{"formula": "ZnAl5", "sg": "P63/mmc", "xc": "r²SCAN", "C*": 1, "CIE L*": 97, "CIELAB yellow-blue coordinate b*": 1, "lowest of the three principal plasma energies [eV]": 8.84, "ratio of the second-largest to the largest principal plasma energy": 1, "solar absorptance of a flat surface [%]": 9}
{"formula": "CoFeSi₄", "sg": "R3̄m, #166", "xc": "r²SCAN", "C*": 24, "CIE L*": 68, "colour coordinate a*": 18, "CIELAB yellow-blue coordinate b*": 15, "lowest of the three principal plasma energies [eV]": 4.28, "ratio of the second-largest to the largest principal plasma energy": 0.86}